Computed values

| Compound | Space group | Method | Remark | E_form [eV atom⁻¹] | observed |
|---|---|---|---|---|---|
| covellite CuS | P63/mmc | PBE+D4 | doubtful: it includes the strain energy of another functional's geometry | -0.3 | formation enthalpy = -53.1 kJ/mol (298 K) |
| monoclinic Sn2Ge2SSe3 | Pm | rev-vdW-DF2 | - | -0.4 | - |